Simulation summary

Ge2Ir2U(100) surface [P4/nmm, No. 129], t_film = 8.3 Å
functional: GGA-PBEsol
remark: not the ground state
mean density of states in a window of roughly ±0.2 eV centred on EF: 1.418 states/eV per atom
spin polarization near the Fermi level: 69.34 %

CrRu2 [C2/m], (100) surface, 13.9 Å film
functional: HSEsol
calculated energy gap: 0.00 eV

PdRuTi4(101) surface [P4/mmm, No. 123], t_film = 5.8 Å
functional: WC
WF: 2.87 eV

Ga7AlN5P3 [Pm]
functional: r2SCAN meta-GGA
unit-cell edge length a: 5.638 Å
unit-cell parameter b: 3.415 Å
unit-cell parameter c: 11.89 Å

Hf5N6Ti [R32, No. 155], substitutional Pb on the Hf site (site 1 of 2), sublattice concentration 1/20
functional: r2SCAN meta-GGA
unit-cell edge length a: 5.424 Å
unit-cell parameter c: 16.26 Å
average bond length at the dopant site (6 nearest neighbors): 2.452 Å
relative variation of the volume per atom: 1.866 %

Al2As3In2P [P-4m2, No. 115], substitutional Sn on the P site, sublattice concentration 1/4
functional: HSE06 hybrid DFT
calculated HOMO-LUMO energy gap ΔEHL: 0.000 eV

TlCrC2O6 [R-3], neutral C vacancy, 30-atom cell, from the pure elements
functional: r2SCAN meta-GGA
remark: doubtful
defect formation energy: 5.72 eV

La2NTe [Cccm, No. 66], substitutional Se on the Te site, sublattice concentration 1/8
functional: r2SCAN meta-GGA
mean density of states in a window of roughly ±0.4 eV centred on EF: 0.512 states/eV per atom

As2Na2Th [P-3m1, No. 164]
functional: r2SCAN+SOC
remark: doubtful: it includes the strain energy of another functional's geometry
formation energy per atom: -1.06 eV/atom

In2Se3Zr [P21/m, No. 11], two-dimensional (2D) nanosheet, 1 ML
functional: DFT-LDA
remark: doubtful: it includes the strain energy of another functional's geometry
formation energy per atom: -0.76 eV/atom

fergusonite lutetium niobate [C2/c, No. 15], substitutional Ca on the Lu site, sublattice concentration 1/4
functional: WC
remark: doubtful: it includes the strain energy of another functional's geometry
substitution energy: 3.68 eV

CdHg2MgTe4 [R3m, No. 160]
functional: PET-OMat-S+D3(BJ) (machine-learned potential)
formation energy per atom: -0.33 eV/atom

Mo3B2 [P4/mbm], Ga substituting for Mo (6-fold site), 1 in 18
functional: HSE06 hybrid DFT
mean density of states in a window of roughly ±0.4 eV centred on EF: 0.372 states/eV per atom

CoGeRuTi(110) surface [F-43m, No. 216], t_film = 4.2 Å
functional: r2SCAN meta-GGA
mean density of states in a window of roughly ±0.2 eV centred on EF: 0.527 states/eV per atom
spin polarization near the Fermi level: -39.14 %
maximum local spin moment: 0.788 μ_B

NaFeS2O8 [C2/m], neutral H interstitial, 36-atom cell, from the pure elements
functional: GGA-PBEsol
remark: not the ground state
defect formation energy: -0.80 eV

N2ScZr [P4/mmm, No. 123], substitutional Mo on the Sc site, sublattice concentration 1/8
functional: rMS-RPBEl
mean density of states in a window of roughly ±0.4 eV centred on EF: 0.263 states/eV per atom